First-principles data

When TaNb2Ag6 (space group R-3m) is calculated with vdW-DF-C09 (remark: doubtful: it includes the strain energy of another functional's geometry), the mixing energy relative to NbAg2 and TaAg2 in the P6/mmm structure is -0.173 meV per atom.